DFT results

Q: What does HSE06 give for a neutral Se vacancy in Zn4SeS3 (R3m) (Se-rich)?
A: The formation enthalpy is 3.28 eV.

Task: estimate the r2SCAN result for a neutral vacant lanthanum site (Va$_\text{La}$) in CaLa$_8$Ir$_4$ (C2/m) (lanthanum-rich environment).
Answer: formation enthalpy 2.84 eV

Task: estimate the r2SCAN result for a neutral vacant nitrogen site (Va$_\text{N}$) in NaTaN$_2$ (P2/c) (nitrogen-rich environment).
Answer: formation enthalpy 3.27 eV

Q: What does r2SCAN give for a neutral vacant nitrogen site (Va$_\text{N}$) in LaNbN$_2$ (P6$_3$/mmc) (nitrogen-rich environment)?
A: The formation enthalpy is 3.53 eV.

Q: What does r2SCAN give for a neutral vacant oxygen site (Va$_\text{O}$) in In$_3$CrO$_6$ (R$\bar{3}$) (oxygen-rich environment)?
A: The formation enthalpy is 4.64 eV.

Q: What does r2SCAN+rVV10 give for a neutral vacant zinc site (Va$_\text{Zn}$) in CdZn$_2$Te$_3$ (Cc) (zinc-rich environment)?
A: The formation enthalpy is 2.48 eV.

Task: estimate the r2SCAN result for a neutral vacant tantalum site (Va$_\text{Ta}$) in LaTaN$_3$ (P2$_1$/c) (tantalum-rich environment).
Answer: formation enthalpy 6.97 eV

Task: estimate the r2SCAN result for a neutral vacant oxygen site (Va$_\text{O}$) in Na$_2$ZrGe$_2$O$_7$ (P$\bar{1}$) (oxygen-rich environment).
Answer: formation enthalpy 3.81 eV

Q: What does r2SCAN give for a neutral N vacancy in ZrTa2N4 (Cmcm) (N-rich)?
A: The formation enthalpy is 2.09 eV.

Q: What does r2SCAN give for a neutral vacant copper site (Va$_\text{Cu}$) in CuAsSe (Pbcn) (copper-rich environment)?
A: The formation enthalpy is -0.11 eV.

Task: estimate the r2SCAN result for a neutral vacant copper site (Va$_\text{Cu}$) in Cu$_3$GaS$_4$ (Pmn2$_1$) (copper-rich environment).
Answer: formation enthalpy 1.91 eV

Task: estimate the r2SCAN+U result for a neutral vacant iron site (Va$_\text{Fe}$) in Ba$_2$YFeO$_5$ (P2$_1$/c) (iron-rich environment).
Answer: formation enthalpy 6.77 eV

Q: What does r2SCAN+rVV10 give for a neutral vacant selenium site (Va$_\text{Se}$) in BaEr$_2$Se$_4$ (Pnma) (selenium-rich environment)?
A: The formation enthalpy is 4.74 eV.

Task: estimate the r2SCAN+rVV10 result for a neutral vacant zinc site (Va$_\text{Zn}$) in LaZn$_3$As$_3$ (Pnma) (zinc-rich environment).
Answer: formation enthalpy 1.12 eV

Task: estimate the r2SCAN+rVV10 result for a neutral vacant manganese site (Va$_\text{Mn}$) in Mg$_2$MnF$_6$ (P$\bar{3}$1m) (manganese-rich environment).
Answer: formation enthalpy 5.91 eV

Task: estimate the r2SCAN+rVV10 result for a neutral Se vacancy in Y2SiSe (I41/amd) (Se-rich).
Answer: formation enthalpy 4.95 eV

Task: estimate the r2SCAN+rVV10 result for a neutral vacant tellurium site (Va$_\text{Te}$) in Nd$_5$CuTe$_4$ (I4/m) (tellurium-rich environment).
Answer: formation enthalpy 4.39 eV

Task: estimate the r2SCAN result for a neutral vacant oxygen site (Va$_\text{O}$) in HgAs$_2$O$_6$ (P$\bar{3}$1m) (oxygen-rich environment).
Answer: formation enthalpy 3.50 eV

Q: What does r2SCAN give for a neutral N vacancy in Ca7TiN6 (Ibam) (N-rich)?
A: The formation enthalpy is 2.88 eV.

Q: What does r2SCAN give for a neutral N vacancy in Sr3Ga3N5 (C2/c) (N-rich)?
A: The formation enthalpy is 2.01 eV.

Q: What does r2SCAN give for a neutral Cu vacancy in CuCd2GaSe4 (I-42m) (Cu-rich)?
A: The formation enthalpy is 0.50 eV.

Q: What does r2SCAN give for a neutral O vacancy in Sr2IrNbO6 (C2/m, monoclinic) (O-rich chemical potentials)?
A: The formation enthalpy is 4.48 eV.

Q: What does r2SCAN+rVV10 give for a neutral vacant zinc site (Va$_\text{Zn}$) in CdZn$_4$Se$_4$S (I$\bar{4}$) (zinc-rich environment)?
A: The formation enthalpy is 3.73 eV.

Task: estimate the r2SCAN+rVV10 result for a neutral vacant silver site (Va$_\text{Ag}$) in TlAgTe (Pnma) (silver-rich environment).
Answer: formation enthalpy 0.34 eV